Calculated properties

optB88-vdW//rev-vdW-DF2 predicts that OH adsorbed on O-precovered Rh(111) with 11.9 O atoms per nm² (1.01 nm² cell) (remark: the same calculation in rev-vdW-DF2 missed its lab check on clean surfaces) has a formation energy referenced to gas-phase H2O and H2 of 0.76 eV and a ΔE_ads relative to the clean surface (positive = weaker adsorption) of 0.81 eV. hybrid DFT (HSE06) predicts that a-InGaZnO (In:Ga:Zn = 10:1:1) with one O atom replaced by F (at an O site originally bonded to In at 2.09 Å, In at 2.15 Å, In at 2.26 Å, In at 2.42 Å, Fermi level at the conduction band minimum, against ½F2 and ½O2) (remark: a learned potential made the glass; not checked against measurements; one site in one model; in a larger cell the conduction band may take its electrons) has an energy of formation for charge state -1 of 1.19 eV. hybrid DFT (HSE06) predicts that O interstitial in amorphous Ga-Zn-O (Ga:Zn = 1:1) (at a site where it rests at charge 0 as a peroxide ion, with O bonded to Ga at 1.94 Å, Zn at 2.05 Å, Zn at 2.06 Å, and O bonded to Zn at 1.95 Å, Zn at 2.33 Å, Zn at 2.41 Å, Fermi level at the conduction band minimum, against ½O2) (remark: a learned potential made the glass; not checked against measurements, and a related check on crystals missed; one site in one model) has an energy of formation for charge state 0 of 1.08 eV and an energy of formation for charge state -2 of -1.53 eV. RPBE//rev-vdW-DF2 gives cyclo[C(CH2CH3)CH2CH2CH2CH2] adsorbed on Ni/Si-terminated NiSi(010) (axes b < a < c) (remark: the same calculation in rev-vdW-DF2 missed its lab check) a formation energy referenced to gas-phase CH4 and H2 of 6.48 eV. RPBE//rev-vdW-DF2 predicts that Ta(CH3CH(CH2)CH3)Cl4 adsorbed on Al-terminated Al3Ta(110) (remark: the same calculation in rev-vdW-DF2 missed its lab check) has a formation energy taking Ta(s), CH4(g), HCl(g) and H2(g) as the reference states of -0.17 eV. HSE06 (relaxed in HSE06) gives Cl_i defect in amorphous In-Ga-Zn oxide, cation ratio In:Ga:Zn = 1:1:2 (mean over sites, Fermi level at the conduction band minimum, against ½Cl2) (remark: a learned potential made the glass; not checked against measurements) an energy of formation for charge state -1 of -1.01 eV. DD-PBE0 gives O interstitial in amorphous In-Zn-O (In:Zn = 1:3) (at a site where it rests at charge 0 as a peroxide ion, with O bonded to Zn at 2.06 Å, Zn at 2.06 Å, In at 2.40 Å, and O bonded to Zn at 1.96 Å, Zn at 2.16 Å, Zn at 2.24 Å, Fermi level at the conduction band minimum, against ½O2) (remark: a learned potential made the glass; not checked against measurements, and a related check on crystals missed; one site in one model; includes a lasting rearrangement of the glass) an energy of formation for charge state -2 of -1.20 eV. rev-vdW-DF2 gives N(CH3)2 adsorbed on the O-precovered (6.4 nm⁻²), Al/Ni-terminated NiAl(110) surface (0.94 nm² cell) (remark: this method missed its lab check on clean surfaces; the search may have missed a lower arrangement of the layer) an energy of formation from CH4(g), NH3(g) and H2(g) of 1.18 eV and a ΔE_ads relative to the clean surface (positive = weaker adsorption) of -0.29 eV.